amorphous SiO2 surface bearing 4.1 OH groups per nm², reaction [C8H18O3P]* + Mo(CO)6 → [C8H18O3P]Mo(CO)5* + CO at a full inhibitor layer of octylphosphonic acid (bound by OctPO3H2 + OH* → PC8H18O3* + H2O; 4.1 per nm²), at a gas pressure of 10 Pa, in a 1.45 nm² simulation cell / transition-state theory on optB88-vdW//r2SCAN+rVV10 (remark: not checked against measurements; a higher saddle may lie on the way; one patch of a glass that a learned potential made; the slab has a lower form; with estimated vibrations) / Arrhenius activation energy of the reaction from the adsorbed state at 250 °C 3.23 eV / log10 of the first-order rate constant for reaction of the adsorbed species, in s⁻¹, at 250 °C -19.0 / log10 kr (reverse reaction, kr in s⁻¹) at 250 °C 12.2 / log10 of the reaction probability per impingement at T = 250 °C -29.9
bare TiN(100) slab, reaction [C4H9S]* + Ru(EtCp)(NC4H4) → EtCp* + [C4H9S]Ru(NC4H4) (Ru(EtCp)(NC4H4) = (ethylcyclopentadienyl)(pyrrolyl)ruthenium) at a full inhibitor layer of butanethiol (bound by BuSH → C4H9S* + ½ H2; 5.6 per nm²), at a gas pressure of 10 Pa, in a 1.78 nm² simulation cell / transition-state theory on rev-vdW-DF2//r2SCAN+rVV10 (remark: not checked against measurements; from a constrained structure, not a true saddle; its electronic state is in doubt; the final products' energy is unknown; the reference layer relaxed to a lower form; with estimated vibrations) / log₁₀ of the net reaction rate per surface site (s⁻¹) at 150 °C, side reactions ignored -100.5 / log₁₀ of the net reaction rate per surface site (s⁻¹) at 250 °C, side reactions ignored -81.5 / log₁₀ of the net reaction rate per surface site (s⁻¹) at 350 °C, side reactions ignored -68.6
bare W(110), reaction MoO2(acac)2 → C10H13MoO6* + H* (by C-H scission; MoO2(acac)2 = bis(acetylacetonato)dioxomolybdenum) at a full inhibitor layer of aniline (bound by aniline → C6H6N* + ½ H2; 2.7 per nm²), less one molecule per cell,, 1.48 nm² cell / rev-vdW-DF2//r2SCAN+rVV10 (remark: not checked against measurements) / TS energy relative to separated reactants -3.40 eV / energy barrier with respect to the adsorbed state 0.92 eV / inhibitor-induced shift in transition-state energy (inhibited minus uninhibited surface, each at its best site) 2.02 eV / ΔE, separated reactants → adsorbed products -4.13 eV
bare Cu(111), reaction Ru(PhEt)(Et-chd) → Ru(Et-chd)* + PhEt* (Ru(PhEt)(Et-chd) = (1-ethyl-1,4-cyclohexadiene)(ethylbenzene)ruthenium) at a full inhibitor layer of 3-hexyne (bound by hexyne → C6H9* + ½ H2; 2.7 per nm²), less one molecule per cell,, 1.48 nm² cell, gas at 10 Pa / transition-state theory on optB88-vdW//r2SCAN+rVV10 (remark: not checked against measurements; from a constrained structure, not a true saddle; the inhibitors move aside, over an unknown barrier; with estimated vibrations) / Arrhenius activation energy of the reaction from the adsorbed state at 250 °C 1.02 eV / log10 of the first-order rate constant for reaction of the adsorbed species, in s⁻¹, at 250 °C 4.3 / log10 kr (reverse reaction, kr in s⁻¹) at 250 °C 8.5 / lg(rf / s⁻¹) per site, reverse reaction excluded, T = 250 °C 0.5
bare cubic TaN(100), distorted, reaction MoO2(acac)2 → C10H13MoO6* + H* (by C-H scission, on the surface's metal atoms; MoO2(acac)2 = bis(acetylacetonato)dioxomolybdenum), 1.54 nm² cell / rev-vdW-DF2//r2SCAN+rVV10 (remark: r2SCAN+rVV10 missed its lab check on barriers; crowded by its periodic images; its electronic state is in doubt; other bonds change too; the ideal slab's distortion is peculiar to this cell) / largest Ea from a path minimum 0.66 eV
amorphous HfO2 surface bearing 6.7 OH groups per nm², reaction O-H* + HfCp(NMe2)3 → O-Hf(C5H5)(NMe2)2* + HNMe2 (HfCp(NMe2)3 = (cyclopentadienyl)tris(dimethylamido)hafnium) at a full inhibitor layer of 1-hexyne (bound by BuCCH + OH* → C6H9* + H2O; 5.0 per nm²), at a gas pressure of 10 Pa, in a 1.19 nm² simulation cell / transition-state theory on rev-vdW-DF2//r2SCAN+rVV10 (remark: not checked against measurements; from a constrained structure, not a true saddle; one patch of a glass that a learned potential made; with estimated vibrations) / Arrhenius activation energy of the reaction from the adsorbed state at 250 °C 8.05 eV / log10 of the first-order rate constant for reaction of the adsorbed species, in s⁻¹, at 250 °C -69.5 / log10 of the reaction probability per impingement at T = 250 °C -82.5
clean ruthenium (0001) surface, tricarbonyl(trimethylenemethane)ruthenium adsorbed on a full inhibitor layer of phenol (bound by phenol → C6H5O* + ½ H2; 2.5 per nm²), supercell area of 1.57 nm² / optB88-vdW//r2SCAN+rVV10 (remark: not checked against measurements) / molecular adsorption energy (negative if bound) -0.70 eV
Si(100)-(2×1), with one Cl on each dimer atom, reaction Cl* + Si3H8 → H* + SiH(SiH3)2Cl, 1.18 nm² cell / r2SCAN+rVV10 (remark: not checked against measurements) / ΔE, separated reactants → adsorbed products -0.37 eV / E(separated products) − E(separated reactants) 0.03 eV / gaseous product desorption energy 0.39 eV